Simulation summary

| Crystal | Space group | Case | Functional | Remark | Result |
|---|---|---|---|---|---|
| diffusion of the pair of substitutional W and a vacancy on Cu sites along the (211) twin boundary in θ-CuAl2 | - | - | RPBE | not checked against measurements; the defect's lowest form includes an antisite, and might come apart; a path might leave an antisite behind; may depend on the cell's width; a lower path may exist | migration barrier (along [01-1]) 1.61 eV; migration barrier (in the plane, perpendicular to [01-1]) 1.61 eV; migration barrier in the easiest direction minus the bulk's 0.78 eV; migration barrier in the easiest direction minus the bulk's, plus the segregation energy -0.29 eV |
| germanium | - | Bi–Bi complex (Bi_Ge–Bi_Ge), energetically preferred configuration in each charge state | DFT (r2SCAN) | the pair may not be bound | relaxation volume (charge +2, Fermi level at the valence band top) 36.8 Å³; relaxation volume (charge +2, Fermi level at the conduction band bottom) 51.7 Å³; slope of the formation energy with tensile biaxial strain in the (001) plane (charge +2, Fermi level at the valence band top) -215 meV/%; slope of the formation energy with tensile strain under uniaxial stress along [110] (charge +2, Fermi level at the valence band top, minimum over orientations) -111 meV/%; slope of the formation energy with tensile strain under uniaxial stress along [110] (charge +2, Fermi level at the valence band top, maximum over orientations) -99 meV/% |
| monoclinic hafnium dioxide | P2_1/c | Ca–F complex (Ca_Hf–F_i), spin magnetic moments of 1 and 0 μB in charge states -2 and -3, respectively, metastable in charge state -3 | DFT (r2SCAN) | one charge is never the lowest (negative U); from an extrapolated curve; such values missed their lab check | relaxation energy (charge -2, from the geometry of charge -3) 1.31 eV; Huang Rhys factor (charge -2, from the geometry of charge -3) 37 |
| cluster of 4 Re atoms on a WS2 monolayer | - | most favorable adsorption geometry found, cluster unreacted with the surface | rev-vdW-DF2 | the same calculation in r2SCAN+rVV10 missed its lab check; the intact adatom is only metastable; rests on an intact structure that is metastable against reacting with the surface | binding energy per atom against isolated adatoms (positive if bound) 3.05 eV; energy to detach one atom as an isolated adatom 4.51 eV |
| ordered Hf0.5Zr0.5O2 | Pc | Cr-for-Hf substitution (Cr_Hf), μ_tot(q = -1) = 3 μB, μ_tot(q = -2) = 4 μB | DD-r2SCAN | - | transition level above valence band (-1/-2) 4.62 eV; transition level below conduction band (-1/-2) 1.71 eV |
| pristine (0001) facet of β-phase Si3N4 | - | Si atom (bonded to H and 3 N, and to N of the surface) of intact adsorbed SiH(NMe2)3, surface concentration Γ = 0.67 nm⁻² | PBEsol ΔSCF on r2SCAN+rVV10 geometries | not checked against measurements; the surface is metastable, as it has a lower form; at best metastable, as a reacted form is lower | core-level Si 2p3/2 binding-energy shift (relative to Si bonded to H and 3 N in gaseous SiH(NMe2)3) 1.85 eV |
| gas-phase abstraction Rh(EtCp)(cod) + OH → Rh(cyclo[C(CH2CH2)CHCHCHCH])(cod) + H2O | - | cod: 1,5-cyclooctadiene | PBE0-D3(BJ)//ωB97X-D3(BJ) | the same calculation in ωB97M-V missed its lab check on activation energies | activation enthalpy at 298 K (from separated reactants, doublet path) -12.1 kJ/mol |
| Si dangling bond (backed by two O and one Si) with added S near the interface of SiO2 on Si(001) (model 2) | - | 0.9 angstroms inside the SiO2 (amorphous) from interface 1 | hybrid DFT (HSE06) | one site in one model; a lower structure may be missing; the passivant also bonds to other atoms; includes a wider rearrangement of the stack; its rebonding leaves an atom further out short of a bond; this method missed its lab check | transition level above valence band of Si (0/-1) 0.37 eV |
| MoO2Cl2 on Mo(321) with 5.4 preadsorbed Si atoms per nm² | - | simulation cell of 1.11 nm² in the surface plane | rev-vdW-DF2 | this method missed its lab check on clean surfaces; it may split as it lands; an adsorbed state may be short-lived | change in adsorption energy from the clean surface (positive if weaker) 2.28 eV |
| indium zinc oxide (amorphous, 1 In per 2 Zn) | - | In atom (neighbours O at 2.13, 2.15, 2.17, 2.19 and 2.46 Å; H at 1.84 Å; nearest metal In at 2.98 Å; 1.84 Å from the defect) at an O vacancy holding one H (charge +1; as H on metal; the missing O was bonded to 3 In and 2 Zn; nearest metals Zn at 1.9 Å, In at 2.1 Å, In at 2.5 Å, In at 2.7 Å and Zn at 2.7 Å) | DFT (r2SCAN) | such values missed their lab check, which had only other elements; a learned potential made the glass | quadrupole coupling C_Q of ¹¹⁵In 201 MHz; field-gradient asymmetry η 0.30 |
| parallel-plate capacitor of wurtzite-type Al0.67Sc0.33N(0001) with both Mo(110) plates grounded | - | 8 cation planes thick, ordered alloy with zigzag chains of the rarer cation, bcc Mo strained to fit the film, abrupt single-domain model, polarized from bottom to top, with one N vacancy in the layer of cation plane 7 from the bottom, one per 83 Å², neutral cell | r2SCAN+rVV10 | not checked against measurements; includes a slide or shear of the stack | vacancy formation energy (relative to N2 at 0 K, uncorrected) 4.43 eV |
| the reaction H2* + I* → HI* + H* on Si-terminated HfSi(210) (axes b < c < a) | - | - | harmonic transition-state theory on r2SCAN+rVV10//rev-vdW-DF2 | the same calculation in rev-vdW-DF2 missed its lab check on barriers | log10 of the forward rate constant in s⁻¹ (200 °C, per site at unit coverages) -2.9; log10 of the forward rate constant in s⁻¹ (300 °C, per site at unit coverages) -0.3; log10 of the forward rate constant in s⁻¹ (400 °C, per site at unit coverages) 1.5; log10 of the backward rate constant in s⁻¹ (300 °C, per site at unit coverages) 10.7 |
| amorphous In-Ga-Zn oxide (In:Ga:Zn = 3:1:1) | - | In atom (bonded to 5 O at 2.14 to 2.20 Å), defect-free, quenched sample 5 | LAK on r2SCAN geometries | such values missed their lab check, which had only other elements; a learned potential made the glass | quadrupole coupling C_Q of ¹¹⁵In 202 MHz |
| H_i in the interfacial region of GeO2 on Ge(110) | - | 1.8 Å into the amorphous GeO2 from interface 2, bonded to 1 O at charge +1, bonded to 1 O at charge -1, Fermi level at the VBM of Ge, against H2 molecules | HISS | one site in one model; the H stays a proton, with its electrons on the stack's own atoms; not checked against measurements | formation energy (charge 0) 0.80 eV; formation energy (charge -1) 1.57 eV |
| bixbyite indium sesquioxide | Ia-3 | interstitial N atom (N_i), μ_tot(q = +1) = 2 μB, μ_tot(q = 0) = 1 μB | DD-r2SCAN | from an extrapolated curve; such barriers missed their lab check, and real ones can be far lower | Marcus capture barrier (electron capture at charge +1) 0.05 eV |
| amorphous Ga-Zn oxide (Ga:Zn = 1:2) | - | Zn atom (with a share of the trapped electrons; neighbours O at 2.02, 2.07 and 2.17 Å; nearest metal Zn at 2.40 Å; 3.74 Å from the defect) at interstitial H (charge -1; as a hydroxyl; nearest metals Ga at 2.4 Å, Ga at 2.5 Å, Zn at 2.8 Å, Ga at 2.8 Å and Zn at 3.3 Å) | DFT (r2SCAN) | such values missed their lab check; a learned potential made the glass; it may ionize in a larger cell; metals trap two of the electrons, and in HSE06 such forms are almost never as stable as charge +1; includes a lasting rearrangement of the glass; the sign means little, as η is near 1 | quadrupole coupling C_Q of ⁶⁷Zn 16.8 MHz; field-gradient asymmetry η 0.89 |
| α-aluminium oxide | R-3c | Y–vacancy complex (Y_Al–V_O), μ_tot(q = -1) = 1 μB, μ_tot(q = -2) = 0 μB | HISS | the spin is unsure; a lower electronic state was found; such values missed their lab check | relaxation energy (charge -1, from the geometry of charge -2) 1.28 eV; Huang Rhys factor (charge -1, from the geometry of charge -2) 21; effective phonon energy (charge -1, along the -1/-2 configuration coordinate) 50 meV; relaxation energy (charge -2, from the geometry of charge -1) 1.25 eV; Huang Rhys factor (charge -2, from the geometry of charge -1) 20; effective phonon energy (charge -2, along the -1/-2 configuration coordinate) 51 meV |
| slab of Pca2_1 Hf0.5Zr0.5O2(111) in contact on both sides with the (111) surface of short-circuited iridium electrodes | - | 6 cation planes thick, ordered alloy, fcc Ir strained to fit the film, abrupt single-domain model, polarization counted from cubic fluorite, with 1 O removed for each outermost cation at its top interface, polarized toward the top interface | PBEsol on r2SCAN+rVV10 geometries | not checked against measurements | out-of-plane electric field in the film (negative if it opposes the polarization) -3.8 MV/cm |
| aqueous cleavage of the Si-Si bond of SiF3-SiH2BH3⁻ (a cluster model of boron-doped silicon) by HF | - | 3 further explicit waters, etchant at 1 mol/L | PBE0-D3(BJ)/SMD//B3LYP-D4 | this method missed its lab check | Gibbs energy of the reactant complex relative to the separated reactants (25 °C) 25.4 kJ/mol; Gibbs energy of the product complex relative to the separated reactants (25 °C) -70.4 kJ/mol |
| ferroelectric Pca2_1 ZrO2(001) film sandwiched between W(110) electrodes under short-circuit conditions | - | 8 cation planes thick, bcc W strained to fit the film, abrupt single-domain model, polarization counted from cubic fluorite, with 1/2 O added for each outermost cation at its top interface, polarized toward the top interface | PBEsol on r2SCAN+rVV10 geometries | not checked against measurements; includes any change in the interface's reconstruction | energy change from the stoichiometric interface (relative to O2 at 0 K, uncorrected) -4.04 eV per O added |
| perfect crystal of C11b MoSi2 | - | tension normal to (101) at 0 K, lateral lattice fixed, no shear, smallest cell so no slip is possible, tensile stress positive | RPBE | - | normal stress (at 18% strain) 37.6 GPa; normal stress (at 21% strain) 38.4 GPa; normal stress (at 22.5% strain) 38.4 GPa; normal stress (at 23.25% strain) 38.4 GPa; normal stress (at 24% strain) 38.3 GPa; normal stress (at 27% strain) 37.7 GPa |
| aqueous Si-C hydrolysis of low-k OSG (cluster model Si(OH)3-CH3) | - | model with 2 extra explicit waters, reacting directly in pure water without forming an adduct | DLPNO-CCSD(T)/CBS//B3LYP-D4 plus ωB97M-V/SMD solvation | this method missed its lab check; the change with temperature is unreliable | log10 of the Eyring rate per bond in s⁻¹ (80 °C, in pure water) -22.7; log10 of the Eyring rate per bond in s⁻¹ (160 °C, in pure water) -18.0 |
| Gd-substituted polar orthorhombic HfO2 with Gd on 12.5% of cation sites and 3.12% of the O sites vacant to compensate it | - | in-plane cell vectors of the polar phase's (001) plane scaled by -2% biaxial strain, own orientation of lowest energy, one special quasi-random Hf28Gd4O62 cell | DFT (PBEsol) | not checked against measurements; 4f levels left out | theoretical band gap (counting any defect levels) 3.82 eV |
| surface reaction AlCl3* → AlCl2* + Cl* on IrAl (110), Al/Ir-terminated, carrying 7.8 Cl per nm² beforehand | - | simulation cell of 1.02 nm² in the surface plane | rev-vdW-DF2 | this method missed its lab check on clean surfaces' barriers; the layer rearranges into a higher form than its reference, and a lower one may exist; only an estimate, as no saddle converged | energy of the transition state relative to the gas-phase reactant 1.22 eV |
| Mg at the Σ9 (221)[1-10] symmetric tilt grain boundary in fcc Rh | - | substituting for Rh, 1.15 solute atoms per nm² | LAK + Landauer transport | the same calculation in r2SCAN missed its lab check on pure metals' clean boundaries; may not be converged | specific resistance added to the clean boundary's 0.060 fΩ m²; specific resistance 0.457 fΩ m²; mean electron reflection probability 50.9 %; Landauer conductance per area 1.115 ×10¹⁵ S/m² |
| Mg3CdTe4 | P-43m | Au on Cd's site, an ordered alloy | hybrid DFT (HSE06) | - | distance from the Au atom to its nearest neighbour, Te (charge -1) 2.76 Å; displacement of the Au atom from the lattice site (charge -1) 0.02 Å |
| monoclinic HfO2(010) sandwiched between TiN(001) electrodes with an excess of 7.5 O atoms/nm² | - | Hf atom (bonded to 6 O at 1.94 to 2.23 Å; 2.9 Å from the defect's centre; 3.0 Å into the monoclinic HfO2(010) from the electrode's outer plane) at H on O's site (2.0 Å into the monoclinic HfO2(010) from the electrode's outer plane) in a stack | r2SCAN ΔSCF | atoms' shifts narrowly missed their lab check; one small model of the interface; includes a wider rearrangement of the stack; atoms move off their sites; the shift's zero is unsure by a few tenths of an eV; the frozen core made Hf's shifts 21% too large in test molecules | core-level Hf 4f binding-energy shift (relative to the mean line 3 to 5.5 Å from the metal in the monoclinic HfO2(010) without the defect) -0.18 eV |
| cubic Sc2O3 | Ia-3 | Br on O's site | r2SCAN with HSE06 band edges | such peaks were too low in GaN; this method missed its lab check on levels | emission peak if radiative (hole capture at charge 0) 3.82 eV |
| amorphous multicomponent oxide with In, Ga and Zn cations in a mole ratio of 10:1:1 | - | In atom (bonded to 6 O; 3.57 Å from the defect) at an O vacancy with one H 3.3 Å away (charge -1; as H on metal; the missing O was bonded to 2 Ga and 1 Zn; the metals nearest to the vacant site are Ga at 1.6 Å, In at 2.0 Å, Ga at 2.2 Å, Zn at 3.3 Å and In at 3.7 Å) | DFT (r2SCAN) | not checked against measurements; a learned potential made the glass; it may ionize in a larger cell; metals trap two of the electrons, and in HSE06 such forms are almost never as stable as charge +1; includes a lasting rearrangement of the glass; without the cell's charged background, about 0.2 eV higher per unit of positive charge; with the core hole its sign may differ | initial-state In 1s binding-energy shift (relative to its element's mean in the defect-free film) -0.31 eV; initial-state In 1s binding-energy shift (relative to the same atom without the defect) -0.07 eV |
| quartz (silicon dioxide) | P3_221 | S–F complex (S_O–F_i), defect charge 0, electron spin 1/2, point symmetry ~C1 | DD-PBE0 on HSE06 geometries | - | net spin on all the F atoms 0.00 electrons; net spin on all the O atoms 0.14 electrons; net spin on all the S atoms 0.85 electrons; net spin on all the Si atoms 0.01 electrons |
| low-density non-crystalline InGaZnO4 (mass density 5.24 g/cm³) | - | hydroxyl's O at interstitial H (charge -1; with two electrons trapped on metals) | HSE06 ΔSCF on r2SCAN geometries | a learned potential made the glass; without the cell's charged background, about 0.2 eV higher per unit of positive charge; some sites may ionize in a larger cell; some sites aren't minima in HSE06; most sites include a lasting rearrangement of the glass; most sites are probably less stable than at charge +1 | core-level O 1s binding-energy shift (relative to its element's mean in the defect-free film, mean over the 7 sites where it's bonded to 1 In and 1 Zn) 0.76 eV; core-level O 1s binding-energy shift (relative to its element's mean in the defect-free film, mean over the 4 sites where it's bonded to 1 In and 2 Zn) 1.24 eV |
| indium gallium oxide (amorphous, 3 In per 1 Ga) | - | O atom (bonded to 2 In and 2 Ga at 1.94 to 2.34 Å), defect-free quenched configuration #7 | LAK on r2SCAN geometries | such values missed their lab check; a learned potential made the glass | quadrupole coupling C_Q of ¹⁷O 2.07 MHz |